{"formula": "Ag3FeO4", "sg": "I-42m", "xc": "r²SCAN+U", "reflection dip wavelength λ_dip [nm]": 620, "reflectivity at the dip [%]": 3}
{"formula": "PaRu2Au", "sg": "P4/mmm", "xc": "r²SCAN", "reflection dip wavelength λ_dip [nm]": 460, "reflectivity at the dip [%]": 45}
{"formula": "VCoGa2", "sg": "P4/mmm", "xc": "r²SCAN", "reflection dip wavelength λ_dip [nm]": 420, "reflectivity at the dip [%]": 40}
{"formula": "Y5Ga2Sb", "sg": "I4/mcm", "xc": "r²SCAN", "reflection dip wavelength λ_dip [nm]": 440, "reflectivity at the dip [%]": 34}
{"formula": "BaSc2Bi2S", "sg": "P4/mmm", "xc": "r²SCAN+rVV10", "reflection dip wavelength λ_dip [nm]": 700, "reflectivity at the dip [%]": 35}
{"formula": "CaMgPtGa", "sg": "Cmc21", "xc": "r²SCAN", "reflection dip wavelength λ_dip [nm]": 490, "reflectivity at the dip [%]": 43}
{"formula": "Ta4Ir5In", "sg": "Pmmm", "xc": "r²SCAN", "reflection dip wavelength λ_dip [nm]": 740, "reflectivity at the dip [%]": 45}
{"formula": "TiMoZn6", "sg": "P4/mmm", "xc": "r²SCAN", "reflection dip wavelength λ_dip [nm]": 600, "reflectivity at the dip [%]": 42}
{"formula": "AgAuZn6", "sg": "P-6m2", "xc": "r²SCAN", "reflection dip wavelength λ_dip [nm]": 740, "reflectivity at the dip [%]": 53}
{"formula": "Ti2IrPd", "sg": "P4/mmm", "xc": "r²SCAN", "reflection dip wavelength λ_dip [nm]": 560, "reflectivity at the dip [%]": 49}
{"formula": "Ti4Ta2Nb2Mo", "sg": "P-1", "xc": "r²SCAN", "reflection dip wavelength λ_dip [nm]": 530, "reflectivity at the dip [%]": 49}
{"formula": "Sc5Pt6Al", "sg": "Immm", "xc": "r²SCAN", "reflection dip wavelength λ_dip [nm]": 420, "reflectivity at the dip [%]": 22}
{"formula": "LaNiIr", "sg": "P-6m2", "xc": "r²SCAN", "reflection dip wavelength λ_dip [nm]": 550, "reflectivity at the dip [%]": 55}
{"formula": "V2W3Cr2", "sg": "R-3m", "xc": "r²SCAN", "reflection dip wavelength λ_dip [nm]": 400, "reflectivity at the dip [%]": 53}
{"formula": "CaFeRuB2", "sg": "I-4m2", "xc": "r²SCAN", "reflection dip wavelength λ_dip [nm]": 460, "reflectivity at the dip [%]": 32}
{"formula": "Ca8Au3As2", "sg": "Cmmm", "xc": "r²SCAN", "reflection dip wavelength λ_dip [nm]": 480, "reflectivity at the dip [%]": 24}
{"formula": "Cr3Mn", "sg": "Immm", "xc": "r²SCAN", "reflection dip wavelength λ_dip [nm]": 550, "reflectivity at the dip [%]": 40}
{"formula": "Li2Ga", "sg": "Cmcm", "xc": "r²SCAN", "reflection dip wavelength λ_dip [nm]": 700, "reflectivity at the dip [%]": 38}
{"formula": "LuHCl", "sg": "R-3m", "xc": "r²SCAN+rVV10", "reflection dip wavelength λ_dip [nm]": 740, "reflectivity at the dip [%]": 24}
{"formula": "YNiIn2", "sg": "Cmcm", "xc": "r²SCAN", "reflection dip wavelength λ_dip [nm]": 460, "reflectivity at the dip [%]": 45}
{"formula": "AuSnGeAs", "sg": "R3m", "xc": "r²SCAN+rVV10", "reflection dip wavelength λ_dip [nm]": 430, "reflectivity at the dip [%]": 38}
{"formula": "ZrPt9Sb2", "sg": "P4/mmm", "xc": "r²SCAN", "reflection dip wavelength λ_dip [nm]": 660, "reflectivity at the dip [%]": 55}
{"formula": "HfFeGe", "sg": "I4/mmm", "xc": "r²SCAN", "reflection dip wavelength λ_dip [nm]": 420, "reflectivity at the dip [%]": 39}
{"formula": "Ac2HgO2", "sg": "I4/mmm", "xc": "r²SCAN+rVV10", "reflection dip wavelength λ_dip [nm]": 600, "reflectivity at the dip [%]": 10}
{"formula": "MgRh2Zn", "sg": "P4/mmm", "xc": "r²SCAN", "reflection dip wavelength λ_dip [nm]": 560, "reflectivity at the dip [%]": 47}
{"formula": "CuAu6Zn5", "sg": "Cmmm", "xc": "r²SCAN", "reflection dip wavelength λ_dip [nm]": 500, "reflectivity at the dip [%]": 57}
{"formula": "Hf4AlGeN2", "sg": "P-6m2", "xc": "r²SCAN", "reflection dip wavelength λ_dip [nm]": 540, "reflectivity at the dip [%]": 49}
{"formula": "PtAuSn2", "sg": "P-3m1", "xc": "r²SCAN", "reflection dip wavelength λ_dip [nm]": 710, "reflectivity at the dip [%]": 65}
{"formula": "LaPt2Ga2", "sg": "I4/mmm", "xc": "r²SCAN", "reflection dip wavelength λ_dip [nm]": 480, "reflectivity at the dip [%]": 39}
{"formula": "Sc2Pd2Si", "sg": "C2/c", "xc": "r²SCAN", "reflection dip wavelength λ_dip [nm]": 420, "reflectivity at the dip [%]": 39}
{"formula": "V2FeNi", "sg": "P4/mmm", "xc": "r²SCAN", "reflection dip wavelength λ_dip [nm]": 580, "reflectivity at the dip [%]": 51}
{"formula": "Hf3NbC2As2", "sg": "P3m1", "xc": "r²SCAN", "reflection dip wavelength λ_dip [nm]": 440, "reflectivity at the dip [%]": 39}